{"compound": "hexagonal LiRh", "space_group": "P-6m2, No. 187", "system": "(0001)-plane biaxial strain: -3%, cell clamped out of plane", "method": "DFT (PBEsol)", "lowest zone-center optical phonon frequency (negative if imaginary) [cm-1]": 183.1}
{"compound": "orthorhombic tantalum nickel sulfide", "space_group": "Cmcm, No. 63", "system": "(010)-plane biaxial strain: +1%, cell clamped out of plane", "method": "PET-OMAD-S+D3(BJ) (machine-learned potential)", "lowest zone-center optical phonon frequency (negative if imaginary) [cm-1]": 42.14}
{"compound": "hexagonal BaLa3As3S", "space_group": "P-6m2, No. 187", "method": "PET-OMat-S (machine-learned potential)", "lowest zone-center optical phonon frequency (negative if imaginary) [cm-1]": 46.83}
{"compound": "hexagonal Co2PBr", "space_group": "P-6m2, No. 187", "system": "(0001) in-plane biaxial strain of -1.5%", "method": "MACE-MPA-0 (machine-learned potential)", "lowest zone-center optical phonon frequency (negative if imaginary) [cm-1]": 57.61}
{"compound": "InN", "space_group": "F-43m", "system": "+1.5% uniaxial strain along [110]", "method": "DFT (PBEsol)", "lowest zone-center optical phonon frequency (negative if imaginary) [cm-1]": 441.5}
{"compound": "rhombohedral zinc tin trioxide", "space_group": "R32, No. 155", "method": "SevenNet-0 (machine-learned potential)", "lowest zone-center optical phonon frequency (negative if imaginary) [cm-1]": 80.47}
{"compound": "Mg2AsBr", "space_group": "R3m", "method": "MACE-MPA-0 (machine-learned potential)", "lowest zone-center optical phonon frequency (negative if imaginary) [cm-1]": 50.51}
{"compound": "FeSi-type RuSi", "space_group": "P213", "method": "DFT (PBEsol)", "lowest zone-center optical phonon frequency (negative if imaginary) [cm-1]": 163.3}
{"compound": "rock-salt strontium monotelluride", "system": "ε_[111] = +2%, uniaxial", "observed": "unstrained SrTe (Fm-3m): refractive index = 2.408 (at 589 nm)", "method": "DFT (PBE)", "lowest zone-center optical phonon frequency (negative if imaginary) [cm-1]": 108.2, "mean high-frequency relative permittivity": 5.923, "orientationally averaged refractive index in the long-wavelength limit": 2.434, "optical birefringence (extraordinary minus ordinary)": 0.011}
{"compound": "Mg6S4SeTe", "space_group": "P3m1", "method": "SevenNet-0 (machine-learned potential)", "lowest zone-center optical phonon frequency (negative if imaginary) [cm-1]": 30.88}
{"compound": "rock-salt LaAs", "space_group": "Fm-3m", "system": "-0.5% uniaxial strain along [111]", "method": "PET-OMAD-S (machine-learned potential)", "lowest zone-center optical phonon frequency (negative if imaginary) [cm-1]": 108.8}
{"compound": "trigonal ScInN2", "space_group": "P3m1, No. 156", "method": "PET-OMat-S (machine-learned potential)", "lowest zone-center optical phonon frequency (negative if imaginary) [cm-1]": 121.3}